DFT results

We ran HSE06 on r2SCAN geometries on MgZnO2 (Pmc21) with Ce on 12.5% of the Mg sites (2.6×10²¹ cm⁻³) (ordered alloy, periodic array of neutral dopants, at the undoped r2SCAN lattice, no spin-orbit coupling) (remark: this method missed its lab check) and found that its m_opt,a of the pristine host under rigid-band electron doping to the same carrier concentration is 0.567 m_e, its optical (conductivity) effective mass of electrons in the b direction (undoped host, RBA, same carrier density) is 0.584 m_e and its free-carrier optical mass for light polarised along c (rigid-band host, equal electron concentration) is 0.574 m_e.
When substitutionally Ce-doped MgZnO2 (Pmc21), Ce_Mg on 3.12% of the Mg sites, 6.6×10²⁰ cm⁻³ (chemically ordered alloy, periodic neutral impurities, r2SCAN lattice of the undoped host, spin-orbit coupling neglected) is calculated with TASK on r2SCAN geometries (remark: the same calculation in HSE06 missed its lab check), the m_opt,a of the pristine host under rigid-band electron doping to the same carrier concentration is 0.446 m_e, the optical (conductivity) effective mass of electrons in the b direction (undoped host, RBA, same carrier density) is 0.473 m_e and the free-carrier optical mass for light polarised along c (rigid-band host, equal electron concentration) is 0.458 m_e.
When MgZnO2 (Pmc21) with 3.12% of the O sites occupied by Cl (1.3×10²¹ cm⁻³) (ordered alloy, periodic array of neutral dopants, site beside 2 Mg and 2 Zn, at the undoped r2SCAN lattice, site symmetry m, no spin-orbit coupling) is calculated with r2SCAN (remark: the same calculation in HSE06 missed its lab check; another form is close in energy, and other methods may prefer it), the m_opt,a of the pristine host under rigid-band electron doping to the same carrier concentration is 0.496 m_e, the optical (conductivity) effective mass of electrons in the b direction (undoped host, RBA, same carrier density) is 0.516 m_e and the free-carrier optical mass for light polarised along c (rigid-band host, equal electron concentration) is 0.505 m_e.
When substitutionally Zr-doped MgZnO2 (Pmc21), Zr_Mg on 3.12% of the Mg sites, 6.6×10²⁰ cm⁻³ (chemically ordered alloy, periodic neutral impurities, r2SCAN lattice of the undoped host, spin-orbit coupling neglected) is calculated with LAK on r2SCAN geometries (remark: the same calculation in HSE06 missed its lab check), the m_opt,a of the pristine host under rigid-band electron doping to the same carrier concentration is 0.496 m_e, the optical (conductivity) effective mass of electrons in the b direction (undoped host, RBA, same carrier density) is 0.514 m_e and the free-carrier optical mass for light polarised along c (rigid-band host, equal electron concentration) is 0.505 m_e.